First-principles data

When gaseous Mo(CO)2 (name: dicarbonylmolybdenum) is calculated with B2GP-PLYP-D3(BJ)//ωB97X-D3(BJ) (remark: the singlet is spin-contaminated, so the true gap may differ much; a ground state's spin is unsure), the electronic energy of the singlet relative to the triplet is 0.11 eV.